Calculated properties

compound  space group  theory  bulk modulus [GPa]
BaPdGa  P213  DFT (r2SCAN)  49
Mn2Ni3As  R-3m, No. 166  DFT (r2SCAN)  158
La4IrGe3  Pmm2  DFT (r2SCAN)  71
ReTe2  P-1  r2SCAN+rVV10  44
Sc2CuZn3  Pmm2, No. 25  DFT (r2SCAN)  90
BaAl(BO3)F2  P-62c  DFT (r2SCAN)  79
Sr2AuIn6  P-3m1, No. 164  DFT (r2SCAN)  46
CaCo2Mn4O12  P1, No. 1  r2SCAN+U+rVV10  93
Zr3Rh2CuAl3  P-62m, No. 189  DFT (r2SCAN)  151
Re2Al  I4/mmm  DFT (r2SCAN)  275
ScPt2Cu  P4/mmm, No. 123  DFT (r2SCAN)  186
KEu2I5  P21/c, No. 14  r2SCAN+rVV10  21